Simulation summary

Task: estimate the ωB97M-V//ωB97X-D3(BJ) result for the gas-phase dissociation Re(NMe2)⁻ → Re + NMe2⁻ (remark: not checked against measurements).
Answer: E_diss at 0 K 2.35 eV

Q: What does PBE0-D3(BJ) give for the gas-phase reaction Zr(NHEt)(NMe2)3 → ZrH(NMe2)3 + HN=CHMe (remark: not checked against measurements)?
A: The reaction enthalpy change, ΔH_rxn (298 K) is 188.1 kJ mol⁻¹ and the entropy of reaction at 298 K and 1 bar is 156 J/(mol K).

Task: estimate the r2SCAN result for oxygen vacancy in amorphous indium–gallium oxide (In:Ga atomic ratio 1:5) (180-atom model no. 3) (remark: a learned potential made the glass; not checked against measurements; corrected for the glass's own relaxation).
Answer: migration energy for long-range transport measured from the global-minimum site, charge state +2 1.59 eV

Q: What does HSE06 + transition-state theory with a kT/h prefactor give for N_2O≡Si dangling bond near the Si(001)/Si4O5N2 interface (1.9 Å into the amorphous Si4O5N2 from interface 1, total charge 0, reaction: Si• + HCl → Si-Cl + H) (remark: one path at one site in one model; an end point may not be fully relaxed; not checked against measurements)?
A: The log10 k_f (k_f in s⁻¹, ZPE-corrected) at 125 °C is 3.5, the log10 k_f (k_f in s⁻¹, ZPE-corrected) at 400 °C is 7.6, the log10 of the reverse-reaction rate per second with zero-point vibrational energy correction, 125 °C is 5.9 and the log10 of the reverse-reaction rate per second with zero-point vibrational energy correction, 400 °C is 9.0.

Q: What does LDA give for a MoS2/WS2/WS2 trilayer with AbA BaB AbA stacking (bottom to top) (site order bottom to top, uppercase = anion, coherently strained layers) (remark: not checked against measurements)?
A: The VBM relative to the vacuum level above is -5.393 eV and the E_C − E_vac,top is -4.385 eV.

Q: What does harmonic transition-state theory on optB88-vdW//rev-vdW-DF2 give for the reaction SiFN(CH3)2* → N(CH3)2* + SiF* on Si-terminated Mo3Si(110) (remark: the same calculation in rev-vdW-DF2 missed its lab check on barriers)?
A: The log10 of the forward rate constant in s⁻¹ at 200 °C is 5.1, the log10 of the forward rate constant in s⁻¹ at 300 °C is 6.6, the log10 of the forward rate constant in s⁻¹ at 400 °C is 7.7 and the log10 k_b (s⁻¹ per site, unit coverages) at 300 °C is 9.7.

Q: What does RPBE//rev-vdW-DF2 give for CH2C* on I-precovered Ir(111), 3.9 I nm⁻² (supercell area of 1.03 nm²) (remark: the same calculation in rev-vdW-DF2 missed its lab check on clean surfaces)?
A: The formation energy referenced to gas-phase CH4 and H2 is 2.63 eV and the change in adsorption energy relative to the clean surface (positive = weaker binding) is 0.54 eV.

Q: What does vdW-DF2 give for Ge(OEt)4 adsorbed on bare Cu(111) (coverage 0.67 × 10¹⁴ cm⁻², molecular state) (remark: the same calculation in r2SCAN+rVV10 missed its lab check; at best metastable, as a reacted form is lower in r2SCAN+rVV10)?
A: The ΔE_ads (negative means binding) is -0.89 eV.

Task: estimate the DD-PBE0 result for oxygen interstitial (O_i) in amorphous In-Ga oxide with In:Ga = 1:1 (site that forms a peroxide in charge state 0, with one O bonded to Ga at 2.00 Å and In at 2.16 Å and the other to In at 2.22, 2.34 and 2.53 Å) (remark: a learned potential made the glass; not checked against measurements, and a related check on crystals missed; a single hole may be bound too weakly; one site in one model).
Answer: effective correlation energy U -0.84 eV

Task: estimate the CCSD(T)//ωB97X-D3(BJ) result for the gas-phase ion-pair formation e⁻ + MoMe(CO) → Mo(CO)⁺ + CH3⁻ + e⁻ (remark: not checked against measurements).
Answer: thermodynamic energy threshold E_thr at 0 K 8.88 eV

Task: estimate the HSE06 result for the complex formed by a substitutional B dopant and a substitutional Ga dopant in Si (charge -1, spin 1/2, about C3v symmetry, nucleus: Si with 4 Si at 2.36 Å, 6.47 Å from the atom with the most spin, mean of 3 alike) (remark: probably depends on the cell's size).
Answer: local spin population from Voronoi analysis 0.010 electrons and p-orbital spin population in the atom's PAW sphere 0.005 electrons

Task: estimate the rev-vdW-DF2 result for HCO adsorbed on Co(0001).
Answer: d(C_ads–Co_surf), shortest 1.86 Å, d(O_ads–Co_surf), shortest 2.01 Å, C–H bond length in the adsorbate 1.11 Å and C–O bond length in the adsorbate 1.32 Å

Q: What does PBE0-D3(BJ)/SMD//B3LYP-D4 with no outer waters give for the substitution of H2NSO3⁻ for H2O in aqueous [In(H2O)6]³⁺ to form [In(H2NSO3)(H2O)5]²⁺ (ligand, in any protonation state: sulfamate) (remark: the same calculation in ωB97M-V/SMD missed its lab check; the method's mean absolute error on like measurements is 8.8 log units)?
A: The log10 of the association constant at 25 °C is 4.7.

Q: What does r2SCAN+rVV10 give for a Cl atom (in Cl3W; bonded to W, and to Ru of the surface) of reacted WCl5 (split into Cl3W (on Al and Ru) and 2 × Cl (on Al and Ru)) on clean RuAl(110) (coverage = 1.00/nm2) (remark: other products may be lower)?
A: The Cl-W bond distance is 2.41 Å, the Cl–Ru bond length to the surface is 2.47 Å and the z − z(top heavy atom of the adsorbate-free surface) is 2.6 Å.

Task: estimate the r2SCAN with HSE06 band edges result for H on P's site in zinc-blende AlP (F-43m) (with the pure elements as reservoirs) (remark: not checked against measurements).
Answer: energy of defect formation with the Fermi level at the gap centre 3.89 eV and stable charge state q at midgap E_F 2 e

Q: What does DD-PBE0 + transition-state theory with r2SCAN prefactors give for hydrogen interstitial (H_i) in a-In-Ga-Zn-O with In:Ga:Zn = 2:1:1 (171-atom model no. 1) (remark: a learned potential made the glass; the activation energy is too high, to judge by measurements)?
A: The common logarithm of the defect's diffusion coefficient in cm² s⁻¹, charge state +1, 100 °C is -16.1, the common logarithm of the defect's diffusion coefficient in cm² s⁻¹, charge state +1, 200 °C is -13.0, the common logarithm of the defect's diffusion coefficient in cm² s⁻¹, charge state +1, 300 °C is -10.9 and the common logarithm of the defect's diffusion coefficient in cm² s⁻¹, charge state +1, 400 °C is -9.4.

Task: estimate the transition-state theory on optB88-vdW//r2SCAN+rVV10 result for the reaction N-H* + HfCp(NMe2)3 → N-Hf(C5H5)(NMe2)2* + HNMe2 (HfCp(NMe2)3 = (cyclopentadienyl)tris(dimethylamido)hafnium) at a full inhibitor layer of pivalic acid (bound by tBuCOOH + NH2* → C5H9O2* + NH3; 3.4 per nm²) on amorphous Si3N4 with surface densities of 4.3 NH2 and 4.3 NH per nm² (supercell area 1.16 nm², p_gas = 10 Pa) (remark: not checked against measurements; from a constrained structure, not a true saddle; its edge-sharing tetrahedra may be unusually reactive; one patch of a glass that a learned potential made; the final products' energy is unknown; the slab has a lower form; with estimated vibrations).
Answer: log10(r_net / s⁻¹) per site at 150 °C, competing reactions neglected -118.5, log10(r_net / s⁻¹) per site at 250 °C, competing reactions neglected -96.6 and log10(r_net / s⁻¹) per site at 350 °C, competing reactions neglected -81.8

Q: What does optB88-vdW//rev-vdW-DF2 give for Ru(chd)(CO)3 adsorbed on Ru(0001) (chd: 1,3-cyclohexadiene) (remark: the same calculation in rev-vdW-DF2 missed its lab check)?
A: The binding energy to the surface (negative if bound) is -3.45 eV and the energy of formation from Ru(s), CH4(g), H2O(g) and H2(g) is 8.25 eV.

Task: estimate the r2SCAN result for dissolved Ag in Ta2C (P-3m1) (rich limits set by the pure elements or spontaneous vacancies, ignoring other compounds) (remark: this method missed its lab check).
Answer: Ta-rich equilibrium activation enthalpy of diffusion via V_Ta, with its most stable site as the zero of energy 8.03 eV and activation energy for Ta-vacancy-mediated diffusion at equilibrium under C-rich conditions, referenced to the most stable site 6.93 eV

Task: estimate the optB88-vdW//r2SCAN+rVV10 result for Mo(CO)6 adsorbed on a full inhibitor layer of benzotriazole (bound by benzotriazole + OH* → C6H4N3* + H2O; 2.1 per nm²) on non-crystalline SiO2 with 4.1 surface OH groups per square nanometer (surface cell area 1.45 nm²) (remark: not checked against measurements; one patch of a glass that a learned potential made; the slab has a lower form).
Answer: E_ads of the molecule (negative = bound) -0.93 eV

Q: What does PBE0-D3(BJ)//ωB97X-D3(BJ) give for gaseous As(SiMe3)Cl2 (name: dichloro(trimethylsilyl)arsine) (remark: not checked against measurements)?
A: The vertical ionization energy is 8.61 eV, the ionization energy (adiabatic) is 8.11 eV, the EA_ad is 1.63 eV and the VDE of the anion is 3.50 eV.

Q: What does harmonic transition-state theory on rev-vdW-DF2 give for CH3N* → CH2N* + H* on Hf/N-terminated HfN(100) (remark: this method missed its lab check on barriers; the program warned about an electronic state)?
A: The log10 of the forward rate constant in s⁻¹ at 200 °C is 8.3, the log10 of the forward rate constant in s⁻¹ at 300 °C is 9.0, the log10 of the forward rate constant in s⁻¹ at 400 °C is 9.5 and the log10 k_b (s⁻¹ per site, unit coverages) at 300 °C is 8.1.

Q: What does r2SCAN+rVV10 give for the reaction Mo(cht)(CO)3 → C10H7MoO3* + H* (by C-H scission; Mo(cht)(CO)3 = tricarbonyl(cycloheptatriene)molybdenum) at a full inhibitor layer of trimethoxy(propyl)silane (bound by Si(nPr)(OMe)3 → SiC5H13O2* + CH2O* + ½ H2; 2.0 per nm²) on bare W(110) (1.48 nm² cell) (remark: not checked against measurements; an unconfirmed saddle; the inhibitors move aside, over an unknown barrier)?
A: The apparent barrier (transition state vs. separated reactants) is 1.39 eV, the activation barrier from the adsorbed state is 2.27 eV and the ΔE‡ shift of the TS level by the inhibitor (inhibited − uninhibited, best site on each) is 7.50 eV.

Q: What does ωB97M-V/C-PCM//B3LYP-D4 give for the aqueous reaction of HCl with Si(NH2)3–NH2 (a molecular model of silicon nitride) to cleave the Si–N linkage (with 3 extra waters treated explicitly, 1 mol L⁻¹ preassembled etchant, direct pathway involving no adduct) (remark: this method missed its lab check; a lower path may exist; ωB97M-V's Si-N barriers are far below those from measured etch rates)?
A: The Gibbs free energy barrier at 25 °C (largest rise from the reactants or any preceding minimum) is 59.1 kJ mol⁻¹ and the lg(k/s⁻¹) per bond from Eyring theory at 25 °C and c(preassociated etchant) = 1 mol/L is 2.4.

Task: estimate the scalar-relativistic r2SCAN result for the carbon–silicon neutral-atom pair in isolation (lowest-energy electronic state found).
Answer: highest occupied molecular orbital energy at a separation of 1.3 Å -6.95 eV, highest occupied molecular orbital energy at a separation of 1.4 Å -6.75 eV and highest occupied molecular orbital energy at a separation of 1.5 Å -6.41 eV

Task: estimate the harmonic transition-state theory on rev-vdW-DF2 result for breakdown of CCHNC already adsorbed on nickel (111) into CHC* and CN* (remark: this method missed its lab check on barriers).
Answer: log10 of the forward rate constant in s⁻¹ at 200 °C 2.2, log10 of the forward rate constant in s⁻¹ at 300 °C 4.2, log10 of the forward rate constant in s⁻¹ at 400 °C 5.7 and log10 k_b (s⁻¹ per site, unit coverages) at 300 °C 2.8

Task: estimate the r2SCAN+rVV10 result for Al_Ga at the 180° (10-10) domain wall in wurtzite GaN (IDB* zigzag inversion boundary, net charge 0 on the defect, defect density on the wall 1 per 99 Å²) (remark: not checked against measurements).
Answer: defect binding energy at the domain wall, where positive values favour binding 0.059 eV and absolute value of the defect energy difference between the two domains 0.000 eV

Task: estimate the rev-vdW-DF2 result for AlH(acac) adsorbed on Al/Rh-terminated RhAl(110) (acac: acetylacetonate).
Answer: Al–H bond length in the adsorbate 1.94 Å

Task: estimate the HSE06+rVV10 on r2SCAN+rVV10 geometries result for one Ir adatom on freestanding perfect 1H-WSe2 monolayer with the in-plane lattice expanded by 2% biaxially (remark: not checked against measurements; may not be converged; a trap on the path costs more to leave).
Answer: cross-layer diffusion barrier starting at the landing site 0.42 eV

Task: estimate the rev-vdW-DF2 result for Sb on Sn's site in free-standing monolayer 1T-SnSe2 (remark: not checked against measurements).
Answer: E_f^0 referenced to solid antimony and α-tin 0.71 eV

Task: estimate the DD-r2SCAN result for P on Si's site in ZrSiO4 (I41/amd) (in its lowest form at each charge) (remark: not checked against measurements).
Answer: algebraically smallest eigenvalue of P_ij, the elastic dipole tensor, in the +1 charge state with E_F at the valence-band edge (positive if the crystal expands) -6.0 eV, intermediate principal double-force moment of the defect (elastic dipole, positive = expansive), charge +1, Fermi level at the top of the valence band -1.6 eV and maximum eigenvalue of the elastic dipole tensor P_ij for q = +1 and E_F = E_VBM (positive = expansive) -1.6 eV

Task: estimate the r2SCAN result for oxygen interstitial (O_i) in a-In-Ga-Zn-O with In:Ga:Zn = 5:1:6 (at a site where it rests at charge 0 as a peroxide ion, with O bonded to Zn at 2.15 Å, In at 2.26 Å, Zn at 2.45 Å, and O bonded to Zn at 2.01 Å, In at 2.23 Å, Ga at 2.32 Å, Fermi level at the conduction band minimum, against ½O2) (remark: a learned potential made the glass; not checked against measurements, and a related check on crystals missed; one site in one model).
Answer: formation energy in charge state 0 0.58 eV and formation energy in charge state -2 -0.02 eV